Computed values

With r²SCAN, we obtain for Na4Li2GeSbS2 (space group I4/mmm) a ΔR between polarizations at 633 nm of 57 points.
Calculations on LuMgHf2N4 (space group Imma) (wavelength: 633, thickness: 10) with PBEsol yield a ΔR between polarizations at 633 nm of 3 points, a ⟨σ_abs⟩/V over the 400–700 nm band for a small sphere in H₂O of 4.5 μm² per μm³, a ⟨σ_abs⟩/V over the 700–1350 nm band for a small sphere in H₂O of 30.0 μm² per μm³ and a ⟨ε_2^inter⟩ (λ = 800–2500 nm) of 1.0.
Calculations on orthorhombic NbCaO₃ with r²SCAN yield a ΔR between polarizations at 633 nm of 35 points and an a* − b* of 32.
Calculations on Ca₃YO₄ (calcium yttrium oxide) (space group No. 139) (wavelength: 633, thickness: 10) with PBEsol yield a ΔR between polarizations at 633 nm of 25 points, a ⟨σ_abs⟩/V over the 400–700 nm band for a small sphere in H₂O of 6.1 μm² per μm³, a ⟨σ_abs⟩/V over the 700–1350 nm band for a small sphere in H₂O of 53.1 μm² per μm³ and a ⟨ε_2^inter⟩ (λ = 800–2500 nm) of 0.7.
With r²SCAN, we obtain for Ba₂NbO₄ (barium niobium oxide) (space group No. 139) a ΔR between polarizations at 633 nm of 10 points, a ⟨ε_2^inter⟩ (λ = 800–2500 nm) of 3.1, a ⟨σ_abs⟩/V over the 700–1350 nm band for a small sphere in H₂O of 23.9 μm² per μm³ and a ⟨σ_abs⟩/V over the 400–700 nm band for a small sphere in H₂O of 2.8 μm² per μm³.
Calculations on SrNbO3 (space group I4/mcm) with r²SCAN yield a ΔR between polarizations at 633 nm of 1 points.
Calculations on Nd₃Th₄N₇ (neodymium thorium nitride) (space group No. 146) (wavelength: 633, thickness: 10) with PBEsol yield a ΔR between polarizations at 633 nm of 2 points and an a* − b* of 23.
With r²SCAN, we obtain for C₁₇H₅₀Br (space group No. 1) a ΔR between polarizations at 633 nm of 59 points.